NaCu$_{2}$VSe$_{4}$ [P$\bar{4}$2m]
functional: r2SCAN meta-GGA
calculated direct gap E$_{g}$,dir: 1.078 eV

Sc$_{3}$AlN$_{4}$ [C2/m], (001) biaxial strain, ε = +1.5%
functional: vdW-DF2
calculated band-gap energy: 0.51 eV

Sn$_{3}$Ge$_{8}$C [P3m1]
functional: r2SCAN meta-GGA
ρ: 5.476 g/cm³
mean NN distance: 2.407 angstrom
a: 4.050 angstrom
cell length c: 20.26 angstrom
mean distance between the carbon site and the 4 closest atoms: 2.297 angstrom

MgNi$_{2}$P$_{2}$ [I4/mmm]
functional: optPBE-vdW
lowest zone-centre optic mode frequency (negative when imaginary): 113.4 cm⁻¹

VAu$_{3}$Cu$_{2}$ [P4/mmm]
functional: DFT (PBEsol)
remark: not the ground state; doubtful
electronic DOS in a window of about ±0.2 eV centered on the Fermi energy: 0.665 states/eV per atom
shear modulus (VRH average): 42.73 GPa
Hill-averaged Young's modulus: 118.8 GPa
elastic constant C$_{11}$: 217.4 GPa
elastic constant C$_{12}$: 148.5 GPa
elastic constant C$_{13}$: 170.8 GPa

Ta$_{2}$WMo [P4/mmm]
functional: PET-OMAD-S (machine-learned potential)
volume per atom: 16.4 Å3/atom

MgCN2 [R-3m]
functional: r2SCAN meta-GGA
direction-averaged lattice contribution to the thermal conductivity at 300 K: 27.23 W m⁻¹ K⁻¹
phonon thermal conductivity κ$_{ph}$ in the plane normal to c at 300 K: 25.44 W m⁻¹ K⁻¹
lattice thermal conductivity parallel to c (300 K): 30.82 W m⁻¹ K⁻¹

Li$_{2}$SnMg$_{2}$Te$_{4}$ [C2/m]
functional: Hartree-Fock
calculated direct gap E$_{g}$,dir: 5.992 eV

Nb4CuGa [I422]
functional: r2SCAN meta-GGA
volume per atom: 16.5 Å3/atom

MoFe$_{2}$InN [P4/mmm]
functional: r²SCAN+SOC
magnetic moment: 0.82 Bohr magnetons per atom

Pt2CuAl6 [P-3m1]
functional: DFT (PBEsol)
volume per atom: 16.6 Å3/atom

TaWMoP$_{3}$ [R3]
functional: LAK
volume per atom: 15.2 Å3/atom

BaCaS$_{2}$ [R$\bar{3}$m]
functional: DFT (PBEsol)
shear modulus (VRH average): 30.91 GPa
Hill-averaged Young's modulus: 77.52 GPa
elastic constant C$_{11}$: 87.97 GPa
elastic constant C$_{12}$: 29.83 GPa
elastic constant C$_{13}$: 37.10 GPa

Mg4ZrSnO8 [P2/m]
functional: rigid-ion Morse (force field)
shear modulus (VRH average): 71.34 GPa
Hill-averaged Young's modulus: 183.7 GPa
highest zone-center phonon frequency of the computed cell: 832.6 cm⁻¹
Mg$_{2}$ZrO$_{4}$–Mg$_{2}$SnO$_{4}$ mixing energy (Pbam endmembers as reference): 1.042 meV per atom
isotropic Poisson ratio (VRH): 0.287
aggregate compressional wave velocity V$_{P}$: 7.264 km s⁻¹

HfGaAl$_{2}$ [P4/mmm]
functional: DFT-LDA
volume per atom: 16.1 Å3/atom

GaInS$_{2}$ [R3m]
functional: DFT (PBEsol)
remark: doubtful: it relaxed to a cell whose proportions differ from the given one's by over 8%; without LO-TO splitting
highest Γ-point phonon frequency: 272 cm⁻¹